crystal  space group  functional  remark  result
MnTh2N3  Immm  PBEsol  -  average volume per atom 13.9 Å³/atom
CuCoO2  I213  r2SCAN+U  -  shear modulus G 15 GPa; Young's modulus (Y) 43 GPa
LiCuP2N4  I-4, No. 82  r²SCAN  -  average volume per atom 9.4 Å³/atom
Ti4NbAl  P21/m  r²SCAN  -  shear modulus G 49.3 GPa
PbGeO4 (0 0 1) surface  P2/c, No. 13  r²SCAN  may be polar  surface energy per unit area 1.26 J m⁻²
Nb-Fe-Ru compound Nb8Fe15Ru  R-3m, No. 166  PBEsol  -  ΔE_f -0.16 eV per atom
Cu2SnPS4F  P2_1, No. 4  r2SCAN+rVV10  -  average volume per atom 18.6 Å³/atom
HfInPo  P2_1/m, No. 11  r2SCAN+rVV10  -  D_calc 10.40 g/cm3; formation energy with respect to competing phases 82 meV/atom; cohesive energy of the solid 4.30 eV per atom; DOS at E_F 0.38 per eV per atom
SrMo2O4  P-1  r²SCAN  -  ΔE_f -2.31 eV per atom
TiFeAl  Cmcm  r²SCAN  -  max. atomic moment 2.30 μ_B; saturation magnetic polarisation J_s 0.30 T; magnitude of the spin polarization at the Fermi level 2 %
zinc iron oxide (ZnFeO2)  Amm2, No. 38  r2SCAN+U  -  magnetization M 0.00 μB/atom
tantalum bismuth oxide (Ta2Bi2O)  P1, No. 1  r2SCAN+rVV10  -  D_calc 11.59 g/cm3; formation energy with respect to competing phases 108 meV/atom; cohesive energy of the solid 5.71 eV per atom; DOS at E_F 0.31 per eV per atom